orthorhombic Pt₅Ag (space group #65), (100) facet, film thickness 7.9 Å
functional: BEEF-vdW
vacuum work function: 5.55 eV